Simulation summary

LiMgH3 (R3c) / GGA-PBEsol / min. optical phonon freq. at Γ (imag. as negative): 199.3 1/cm / average electronic part of the relative permittivity: 4.183 / long-wavelength refractive index n∞ averaged over polarisation directions: 2.045 / signed birefringence (nε − nω): 0.013
Ti3S5Se (R3) / optB88-vdW / min. optical phonon freq. at Γ (imag. as negative): 100.5 1/cm
Zr2Al (I4/mcm), +1.5% uniaxial strain along [100] / HSE / min. optical phonon freq. at Γ (imag. as negative): 101.1 1/cm
SC16 GaAs (Pa-3) / r²SCAN / min. optical phonon freq. at Γ (imag. as negative): 71.45 1/cm
6H-SiC (P6₃mc, hexagonal), (112̄0)-plane biaxial strain: +3% / GGA-PBEsol / min. optical phonon freq. at Γ (imag. as negative): 135.9 1/cm / average electronic part of the relative permittivity: 7.359 / long-wavelength refractive index n∞ averaged over polarisation directions: 2.713; vs measured: unstrained SiC (6H, P63mc): electronic permittivity 6.52, refractive index 2.7
CdPb2S3 (Immm) / MACE-MPA-0 (machine-learned potential) / min. optical phonon freq. at Γ (imag. as negative): -56.26 1/cm
chalcopyrite AgAlSe₂, +1% uniaxial deformation along [001] / GGA-PBEsol / min. optical phonon freq. at Γ (imag. as negative): 26.07 1/cm
KAlS2 (I-4m2) / MACE-MPA-0 (machine-learned potential) / min. optical phonon freq. at Γ (imag. as negative): 97.05 1/cm
NbRh₃In₂ (P4/mmm, tetragonal) / r²SCAN / min. optical phonon freq. at Γ (imag. as negative): 79.77 1/cm
Ca₂Mg₃Pd₂ (C2/m, monoclinic), (001)-plane biaxial strain: +2% / PET-OMat-S (machine-learned potential) / min. optical phonon freq. at Γ (imag. as negative): 72.11 1/cm
RbCrF₆ (R3̄, rhombohedral) / GGA-PBEsol / min. optical phonon freq. at Γ (imag. as negative): 30.09 1/cm
InGa6P5As2 (R3m), -0.75% uniaxial strain along [11-20] / r²SCAN / min. optical phonon freq. at Γ (imag. as negative): 36.12 1/cm
PbLaAgSeTe₂ (Cmcm, orthorhombic) / GGA-PBEsol / min. optical phonon freq. at Γ (imag. as negative): 11.44 1/cm
SrBi₂O₆ (P3̄1m, trigonal), (101̄0) plane strained biaxially by +4.5%, remaining dimensions unchanged / PET-MAD-S 1.6 (machine-learned potential) / min. optical phonon freq. at Γ (imag. as negative): 79.36 1/cm
CsCd4P2As (P4/mmm), on the lattice of CsMg4P2As / GGA-PBEsol / min. optical phonon freq. at Γ (imag. as negative): 40.74 1/cm
Ti₃Mn (Immm, orthorhombic) / r²SCAN / min. optical phonon freq. at Γ (imag. as negative): 86.72 1/cm
YPtAuAg (I-4m2), +0.5% uniaxial strain along [001] / PET-OMat-S (machine-learned potential) / min. optical phonon freq. at Γ (imag. as negative): 85.96 1/cm
ScPt₅Al₂ (I4/mmm, tetragonal) / PET-OMat-S (machine-learned potential) / min. optical phonon freq. at Γ (imag. as negative): 74.07 1/cm
In₄AlP₄Sb (R3m, rhombohedral) / GGA-PBEsol / min. optical phonon freq. at Γ (imag. as negative): 27.03 1/cm / lattice thermal conductivity at room temperature, averaged over x, y and z: 7.696 W m⁻¹ K⁻¹ / κ_lat ⊥ c at room temperature: 10.05 W m⁻¹ K⁻¹ / mean κ_lat of the monoisotopic crystal at room temperature: 7.717 W m⁻¹ K⁻¹
Mg₂Zn₂SeTe₃ (P4̄m2, tetragonal), keeping the Cd₂Zn₂SeTe₃ lattice / r²SCAN / min. optical phonon freq. at Γ (imag. as negative): 45.42 1/cm
FeCoAl₂ (Fm3̄m, cubic), at 5 GPa / LDA / min. optical phonon freq. at Γ (imag. as negative): 258.6 1/cm
FeScF₆ (R3̄, rhombohedral), keeping the FeAuF₆ lattice / HSE / min. optical phonon freq. at Γ (imag. as negative): 69.02 1/cm
MgScZr2 (Pmm2) / SevenNet-l3i5 (machine-learned potential) / min. optical phonon freq. at Γ (imag. as negative): 82.52 1/cm
SrInF₆ (Fm3̄m, cubic) / PET-MAD-S 1.6 (machine-learned potential) / min. optical phonon freq. at Γ (imag. as negative): -43.69 1/cm
NbNi₃ (Pm3̄m, cubic) / r²SCAN / min. optical phonon freq. at Γ (imag. as negative): 163.6 1/cm
Sc₂YN₃ (Cmcm, orthorhombic) / PET-OMat-S (machine-learned potential) / min. optical phonon freq. at Γ (imag. as negative): 111.4 1/cm / lattice thermal conductivity at room temperature, averaged over x, y and z: 7.585 W m⁻¹ K⁻¹ / mean κ_lat of the monoisotopic crystal at room temperature: 7.586 W m⁻¹ K⁻¹
ZrSn₂S₃Se₃ (P3m1, trigonal), (0001)-plane biaxial strain: -1% / rVV10 / min. optical phonon freq. at Γ (imag. as negative): 19.83 1/cm
InAl4N3As2 (I-4m2) / PET-OMAD-S (machine-learned potential) / min. optical phonon freq. at Γ (imag. as negative): 96.67 1/cm
LiAgIn₂Te₄ (I4̄, tetragonal) / GGA-PBEsol / min. optical phonon freq. at Γ (imag. as negative): 33.78 1/cm
LiRuP₂O₆ (R3, rhombohedral) / GGA-PBEsol / min. optical phonon freq. at Γ (imag. as negative): 48.28 1/cm
MnFeGa₂ (Fm3̄m, cubic), keeping the MnFeAl₂ lattice / PET-OMat-S (machine-learned potential) / min. optical phonon freq. at Γ (imag. as negative): 183.1 1/cm
ScPtRhZn (I4̄m2, tetragonal) / MACE-MPA-0 (machine-learned potential) / min. optical phonon freq. at Γ (imag. as negative): 129.3 1/cm